DFT results

1. AuCuO2 [R-3m], external pressure of 8 GPa: PET-OMat-S (machine-learned potential) volume per atom 11.5 A^3/atom
2. Al2Li3NiO6 [C2/m]: GGA-PBEsol (remark: doubtful) hole effective mass m_h* harmonically averaged over directions 3.378 m₀
3. MoPt2Si3 [Pmc2_1], +3% axial strain along [100] at fixed cross-section: PET-OMat-S (machine-learned potential) E_strained − E_unstrained 11.39 meV per atom, σ (uniaxial, tension positive) 7.974 GPa
4. cubic perovskite Br3CaCs [Pm-3m]: LDA CBM effective mass 0.32 m₀